First-principles data

PET-OMat-S (machine-learned potential) run on Bi2Ni2Pd2Zr3P2 (Pm, no. 6) finished: frequency of the lowest Γ-point optical mode (negative values denote imaginary frequencies) = 61.24 cm^-1
r²SCAN run on ZnCu2O4 (I41/a, no. 88), (001) plane strained biaxially by +2.4% finished: εzz (z normal to the (001) plane) = -2.463 %
GGA-PBEsol run on Sn3GeO (Cmcm, no. 63) finished: theoretical band gap Eg = 0.0 eV
r²SCAN run on RuCo3Ni2Si4 (Pmm2, no. 25) finished: mass per unit volume = 7.116 g/cm3, mean NN distance = 2.331 Å
DFT-LDA run on TiHfSr2Se6 (P4mm, no. 99), 1.5 GPa finished: mean density of states in a window of roughly ±0.2 eV centred on EF = 0.188 states/eV per atom
GGA-PBEsol run on LaSb (P4/mmm, no. 123) finished: formation enthalpy = -1.0 eV/atom; vs measured: LaSb (NaCl type, Fm-3m): formation enthalpy -70.8 kcal/mol
HSE12s run on ZnCd2S2Te (P3m1, no. 156), +1.5% uniaxial strain parallel to [1-100] finished: theoretical smallest valence-to-conduction band gap at the same k-point = 0.536 eV
AM05 run on BAl6As6Sb (R3m, no. 160) finished: theoretical band gap Eg = 0.0 eV
r²SCAN run on AuRuSc2 (P4/mmm, no. 123) finished: mean atomic volume = 18 Å³/atom
r²SCAN run on HfCo2NiO6 (R3, no. 146), +2.4% (0001) biaxial strain, out-of-plane dimension fixed finished: net magnetic moment μ = 0.2 μB per atom
HSE run on Pt5Co3 (P4/mmm, no. 123) finished: mean density of states in a window of roughly ±0.2 eV centred on EF = 0.356 states/eV per atom, spin polarization ratio near the Fermi energy = -27.45 %, largest on-site spin moment = 2.403 μ_B
r2SCAN+rVV10 run on Cr3Ni (Pm-3n) finished: mean atomic volume = 11 Å³/atom